Simulation summary

1. the reaction Ir(cyclo[CCHCHCHCH])* → Ir* + cyclo[CCHCHCHCH]* on Ir(211): rev-vdW-DF2 length of the breaking Ir-C bond in the transition state 2.53 Å, magnitude of the TS imaginary frequency with the slab atoms held fixed 190 cm⁻¹, net QTAIM charge on the adsorbate in the transition state -0.19 e, zero-point energy correction to the forward activation energy -0.01 eV